{"compound": "SnZnIrCa", "space_group": "Amm2, orthorhombic", "method": "r2SCAN", "bulk elastic modulus [GPa]": 68}
{"compound": "Ga₃Rh₂Sc₃Ge", "space_group": "P6̄2m, hexagonal", "method": "r2SCAN", "interband contribution to ε_2 at 0.5 eV": 33, "interband contribution to ε_2 at 0.75 eV": 29, "interband contribution to ε_2 at 1 eV": 35, "interband contribution to ε_2 at 1.25 eV": 35, "interband contribution to ε_2 at 1.5 eV": 28, "interband contribution to ε_2 at 2 eV": 23}
{"compound": "ZnPdZrSc", "space_group": "P4mm, tetragonal", "method": "r2SCAN", "bulk elastic modulus [GPa]": 111}
{"compound": "Sn₆NiSr₂", "space_group": "P3̄m1, trigonal", "method": "r2SCAN", "resistivity × MFP, worst axis [×10⁻¹⁶ Ω m²]": 23.4}
{"compound": "MnLi₂I₄", "space_group": "I4̄2m, tetragonal", "method": "r²SCAN+U+rVV10", "max. atomic-sphere spin moment m_s [Bohr magnetons]": 4.51}
{"compound": "Pd5Cu2Si", "space_group": "Pbam", "method": "r2SCAN", "Bader volume averaged over Pd sites [Å^3]": 15.5, "Bader volume averaged over Cu sites [Å^3]": 10.9, "Bader volume averaged over Si sites [Å^3]": 10.0}
{"compound": "InSnICl2", "space_group": "P1", "method": "r²SCAN+rVV10 shifted to the HSE06 gap", "refractive index at 589 nm in a direction 30° from the a axis": 2.48, "refractive index n at 16° from [010] (λ = 589 nm)": 2.51, "principal index of refraction at λ = 589 nm with vibration direction 47° from c": 2.82}
{"compound": "NaCo(SO₄)F·2H₂O", "space_group": "P2₁/m, monoclinic", "method": "r²SCAN+U", "Co 3d PDOS per atom integrated over occupied states": 7.2, "band center ε_3d − E_VBM of occupied Co states [eV]": -2.04, "H 1s PDOS per atom integrated over occupied states": 0.4, "band center ε_1s − E_VBM of occupied H states [eV]": -7.97, "S 3p PDOS per atom integrated over occupied states": 1.2, "band center ε_3p − E_VBM of occupied S states [eV]": -6.64}